{"formula": "Al3CuCo2W2", "sg": "Pmmm, no. 47", "case": "(100) plane strained biaxially by -0.75%", "xc": "r2SCAN+rVV10", "density of states N(E) averaged over approximately EF ± 0.2 eV [states/eV per atom]": 0.736}